Task: estimate the r2SCAN+rVV10 result for a free-standing (100) slab of monoclinic (P21/c) Hf0.5Zr0.5O2 with 6 cation layers (ordering: alternating Hf/Zr planes, cell: 2×1, adsorbates: none) (remark: not checked against measurements).
Answer: mean bond length of O bound to 2 cations (at the surface) 1.97 Å, mean Bader charge of O bound to 2 cations (at the surface) -1.21 e, mean bond length of O bound to 4 cations (at the surface) 2.24 Å and mean Bader charge of O bound to 4 cations (at the surface) -1.38 e

Task: estimate the r2SCAN+rVV10 result for a free-standing (001) film of 6 cation layers cut from monoclinic (P21/c) HfO2 (at +1.5% biaxial strain, bare) (remark: not checked against measurements).
Answer: mean bond length of O bound to 2 cations (at the surface) 2.04 Å, mean Bader charge of O bound to 2 cations (at the surface) -1.28 e, mean bond length of O bound to 3 cations (at the surface) 2.04 Å, mean Bader charge of O bound to 3 cations (at the surface) -1.27 e, mean bond length of O bound to 4 cations (at the surface) 2.25 Å and mean Bader charge of O bound to 4 cations (at the surface) -1.37 e

Task: estimate the r2SCAN+rVV10 result for a free-standing (111) film of 5 cation layers cut from polar orthorhombic (Pca21) ZrO2 (polar axis c, at -1.5% biaxial strain, with 1 × (OH⁻ added on the positive face and H⁺ added on the negative face) per 44 Å² cell) (remark: not checked against measurements).
Answer: mean bond length of O bound to 2 cations (at the polarization's negative face) 2.00 Å, mean Bader charge of O bound to 2 cations (at the polarization's negative face) -1.28 e, mean bond length of O bound to 3 cations (at the polarization's negative face) 2.14 Å, mean Bader charge of O bound to 3 cations (at the polarization's negative face) -1.34 e, mean bond length of O bound to 4 cations (at the polarization's negative face) 2.18 Å and mean Bader charge of O bound to 4 cations (at the polarization's negative face) -1.34 e